Computed values

RPBE on r2SCAN geometries run on HfC (Fm-3m), Na migration by the vacancy mechanism, on Hf's site, paired with a vacancy of Hf (remark: the same calculation in r2SCAN missed its lab check; a lower path may be missing) finished: activation energy of diffusion at a fixed vacancy concentration = 2.61 eV
DFT (r2SCAN) run on vanadium nitride (P6̄m2), vacancy-assisted In migration, starting from In on N's site and a vacancy of N, whose lowest pair has In moved to V's site (remark: this method missed its lab check; a structure wasn't relaxed in its final electronic state; an upper bound) finished: activation energy of diffusion at a fixed vacancy concentration = 2.67 eV
DFT (r2SCAN) run on molybdenum phosphide (P6̄m2), vacancy-assisted Cd migration, on Mo's site, paired with a vacancy of Mo (remark: this method missed its lab check; a structure wasn't relaxed in its final electronic state; a saddle isn't fully relaxed) finished: activation energy of diffusion at a fixed vacancy concentration = 3.57 eV
DFT (r2SCAN) run on Ni3Si (Pm-3m), Zr migration by the vacancy mechanism, on Ni's site, paired with a vacancy of Ni (remark: this method missed its lab check) finished: activation energy of diffusion at a fixed vacancy concentration = 0.67 eV
optB86b-vdW on r2SCAN geometries run on rhodium aluminide (Pm3̄m), vacancy-assisted Bi migration, on Rh's site, paired with a vacancy of Rh (remark: the same calculation in r2SCAN missed its lab check; may not be converged with the cell's size; an upper bound) finished: activation energy of diffusion at a fixed vacancy concentration = 2.79 eV
PBEsol on r2SCAN geometries run on Ti₂AlN (P6₃/mmc), vacancy-assisted Ta migration, on Al's site, paired with a vacancy of Al (remark: the same calculation in r2SCAN missed its lab check) finished: activation energy of diffusion at a fixed vacancy concentration = 0.90 eV
RPBE on r2SCAN geometries run on titanium disilicide (Cmcm), vacancy-assisted Ta migration, on Ti's site, paired with a vacancy of Ti, axes a < c < b (remark: the same calculation in r2SCAN missed its lab check; an upper bound) finished: activation energy of diffusion at a fixed vacancy concentration = 4.95 eV
PBEsol on r2SCAN geometries run on Ti2N (P42/mnm), Bi migration by the vacancy mechanism, on Ti's site, paired with a vacancy of Ti (remark: the same calculation in r2SCAN missed its lab check) finished: activation energy of diffusion at a fixed vacancy concentration = 0.25 eV
PBEsol on r2SCAN geometries run on titanium silicon carbide (P6₃/mmc), vacancy-assisted Hf migration, on Si's site, paired with a vacancy of Si (remark: the same calculation in r2SCAN missed its lab check) finished: activation energy of diffusion at a fixed vacancy concentration = 1.05 eV
optB86b-vdW on r2SCAN geometries run on zirconium diboride (P6/mmm), vacancy-assisted Sn migration, on Zr's site, paired with a vacancy of Zr (remark: the same calculation in r2SCAN missed its lab check; may not be converged with the cell's size) finished: activation energy of diffusion at a fixed vacancy concentration = 4.58 eV
RPBE on r2SCAN geometries run on RuSi (Pm-3m), Re migration by the vacancy mechanism, on Si's site, paired with a vacancy of Si (remark: the same calculation in r2SCAN missed its lab check; may not be converged with the cell's size) finished: activation energy of diffusion at a fixed vacancy concentration = 1.64 eV
PBEsol on r2SCAN geometries run on Ta₂AlC (P6₃/mmc), vacancy-assisted Rh migration, on Al's site, paired with a vacancy of Al (remark: the same calculation in r2SCAN missed its lab check) finished: activation energy of diffusion at a fixed vacancy concentration = 0.87 eV
DFT (r2SCAN) run on Mo3Al (Pm-3n), Ga migration by the vacancy mechanism, starting from Ga on Mo's site and a vacancy of Mo, whose lowest pair has Ga moved to Al's site (remark: this method missed its lab check; an upper bound) finished: activation energy of diffusion at a fixed vacancy concentration = 2.21 eV
PBEsol on r2SCAN geometries run on vanadium aluminum carbide (P6₃/mmc), vacancy-assisted Au migration, on Al's site, paired with a vacancy of Al (remark: the same calculation in r2SCAN missed its lab check) finished: activation energy of diffusion at a fixed vacancy concentration = 0.77 eV
RPBE on r2SCAN geometries run on IrSi (Pnma), Ti migration by the vacancy mechanism, on Ir's site, paired with a vacancy of Ir, axes b < a < c (remark: the same calculation in r2SCAN missed its lab check; an upper bound) finished: activation energy of diffusion at a fixed vacancy concentration = 2.74 eV
PBEsol on r2SCAN geometries run on TiC (Fm-3m), Sn migration by the vacancy mechanism, on C's site, paired with a vacancy of C (remark: the same calculation in r2SCAN missed its lab check) finished: activation energy of diffusion at a fixed vacancy concentration = 2.74 eV
DFT (r2SCAN) run on TiAlN2 (I41/amd), Ir migration by the vacancy mechanism, an ordered alloy, on N's site, paired with a vacancy of N (remark: this method missed its lab check) finished: activation energy of diffusion at a fixed vacancy concentration = 2.43 eV
PBEsol on r2SCAN geometries run on hafnium diboride (P6/mmm), vacancy-assisted Y migration, on Hf's site, paired with a vacancy of Hf (remark: the same calculation in r2SCAN missed its lab check; may not be converged with the cell's size) finished: activation energy of diffusion at a fixed vacancy concentration = 6.80 eV
DFT (r2SCAN) run on Ti₂AlC (P6₃/mmc), vacancy-assisted Nb migration, on Al's site, paired with a vacancy of Al (remark: this method missed its lab check; an upper bound) finished: activation energy of diffusion at a fixed vacancy concentration = 0.65 eV
PBEsol on r2SCAN geometries run on tantalum disilicide (P6₂22), vacancy-assisted vanadium migration, on Ta's site, paired with a vacancy of Ta (remark: the same calculation in r2SCAN missed its lab check; an upper bound) finished: activation energy of diffusion at a fixed vacancy concentration = 5.51 eV
DFT (r2SCAN) run on ruthenium aluminide (Pm3̄m), vacancy-assisted Ga migration, on Al's site, paired with a vacancy of Al (remark: this method missed its lab check; a structure wasn't relaxed in its final electronic state; an upper bound; the vacancy wasn't relaxed in its final electronic state) finished: activation energy of diffusion at a fixed vacancy concentration = 3.26 eV
RPBE on r2SCAN geometries run on Nb₄N₃ (I4/mmm), vacancy-assisted Sn migration, on Nb's site, paired with a vacancy of Nb (remark: the same calculation in r2SCAN missed its lab check) finished: activation energy of diffusion at a fixed vacancy concentration = 2.83 eV
optB86b-vdW on r2SCAN geometries run on tantalum hemicarbide (P3̄m1), vacancy-assisted Rh migration, on Ta's site, paired with a vacancy of Ta (remark: the same calculation in r2SCAN missed its lab check) finished: activation energy of diffusion at a fixed vacancy concentration = 2.52 eV
RPBE on r2SCAN geometries run on divanadium nitride (P3̄1m), vacancy-assisted Na migration, on V's site, paired with a vacancy of V (remark: the same calculation in r2SCAN missed its lab check) finished: activation energy of diffusion at a fixed vacancy concentration = 2.26 eV
PBEsol on r2SCAN geometries run on tungsten carbide (P6̄m2), vacancy-assisted Cd migration, on W's site, paired with a vacancy of W (remark: the same calculation in r2SCAN missed its lab check) finished: activation energy of diffusion at a fixed vacancy concentration = 3.24 eV
DFT (r2SCAN) run on molybdenum disilicide (I4/mmm), vacancy-assisted Pd migration, on Mo's site, paired with a vacancy of Mo (remark: this method missed its lab check; may not be converged with the cell's size; an upper bound) finished: activation energy of diffusion at a fixed vacancy concentration = 5.97 eV
RPBE on r2SCAN geometries run on OsAl (Pm3̄m), vacancy-assisted Cu migration, on Os's site, paired with a vacancy of Os (remark: the same calculation in r2SCAN missed its lab check; an upper bound) finished: activation energy of diffusion at a fixed vacancy concentration = 2.64 eV
PBEsol on r2SCAN geometries run on NbSi2 (P6222), Pd migration by the vacancy mechanism, on Nb's site, paired with a vacancy of Nb (remark: the same calculation in r2SCAN missed its lab check; an upper bound) finished: activation energy of diffusion at a fixed vacancy concentration = 4.60 eV
PBEsol on r2SCAN geometries run on niobium diboride (P6/mmm), vacancy-assisted Hf migration, on Nb's site, paired with a vacancy of Nb (remark: the same calculation in r2SCAN missed its lab check) finished: activation energy of diffusion at a fixed vacancy concentration = 6.46 eV
optB86b-vdW on r2SCAN geometries run on niobium nitride (P6̄m2), vacancy-assisted Rh migration, on Nb's site, paired with a vacancy of Nb (remark: the same calculation in r2SCAN missed its lab check) finished: activation energy of diffusion at a fixed vacancy concentration = 2.11 eV
PBEsol on r2SCAN geometries run on cobalt disilicide (Fm3̄m), vacancy-assisted K migration, on Si's site, paired with a vacancy of Si (remark: the same calculation in r2SCAN missed its lab check; an upper bound) finished: activation energy of diffusion at a fixed vacancy concentration = -0.46 eV
RPBE on r2SCAN geometries run on ScAl (Pm3̄m), vacancy-assisted Nb migration, on Al's site, paired with a vacancy of Al (remark: the same calculation in r2SCAN missed its lab check; the whole cell distorts, so it may depend on the cell's size; an upper bound) finished: activation energy of diffusion at a fixed vacancy concentration = 2.71 eV